Computed values

1. B11 ZrAg: PET-OMAD-S (machine-learned potential) (remark: without LO-TO splitting) top zone-centre optical mode 212 cm-1
2. SnCS4 in C2/m: HSE06@PBE calculated direct band gap 1.706 eV
3. TaReS2Se2 in P3m1: PBEsol (remark: doubtful: it includes the strain energy of another functional's geometry) ΔE_f -0.63 eV per atom
4. cubic LaAlO3 in Pm-3m, +2% biaxial strain in the (001) plane, other dimensions held: HSE06 calculated direct band gap 4.817 eV [experiment: unstrained LaAlO3 (perovskite, R-3c): band gap 5.6 eV]
5. Pb6S5Se in P-3m1, +4.5% equibiaxial strain in (0001): PBE cell volume per atom 28.7 Å^3/atom
6. ThOs2B2 (thorium osmium boride) in Fddd: PBEsol frequency of the lowest Γ-point optical mode (negative values denote imaginary frequencies) 55.42 cm-1
7. TaNb3V2N6 in P3m1: r²SCAN cell length a 2.891 Å, c-axis lattice parameter 16.80 Å, density ρ 8.812 g/cm^3, nearest-neighbor distance averaged over all atoms 2.169 Å, distance from tantalum to the closest atom in its first coordination shell 2.205 Å, distance from tantalum to the furthest atom in its first coordination sphere 2.207 Å
8. ordered Ge0.5Si0.5O2 in I-4, uniaxial [001] strain of +2%: PET-OMat-S (machine-learned potential) total energy per atom referenced to zero strain 1.014 meV per atom, applied uniaxial stress (σ > 0 for tension) 1.054 GPa
9. ZrPtS4 (zirconium platinum sulfide) in P2/m, uniaxial [001] strain of +2%: LDA (VWN) calculated direct band gap 0.715 eV
10. Fe3PtPd4Ni4 in Pmm2: AM05 N(E) within ~0.4 eV of E_F 0.963 states/eV per atom, spin polarization near the Fermi level -57.86 %, highest spin magnetic moment among all atomic sites 3.277 μB
11. HgPbS2 (mercury lead sulfide) in P-6m2: rev-vdW-DF2 cell length a 4.179 Å, c-axis lattice parameter 17.20 Å, density ρ 6.023 g/cm^3, nearest-neighbor distance averaged over all atoms 2.602 Å
12. Pb3Se2Te in C2/m, +1% equibiaxial strain in (001): LDA distance from tellurium to the furthest atom in its first coordination sphere 3.169 Å, ε_⊥ (normal to the (001) plane) -0.915 %